DFT results

[r2SCAN+rVV10] hydroxylated α-cristobalite SiO2(101) (single silanols, 4.9 OH/nm²), band of the bend of OH bonded to Si (mixed with the motion of the slab's own bonds; Si-O stretch of OH bonded to Si; 8 modes per cell), 1.6 nm² cell (remark: such values missed their lab check in r2SCAN+rVV10): ω_harm (lowest mode of the band) = 939 cm^-1, harmonic frequency ω of the band's highest-frequency mode = 986 cm^-1, harmonic vibrational wavenumber for light polarised along the surface normal = 940 cm^-1, ω_harm (E ∥ surface) = 961 cm^-1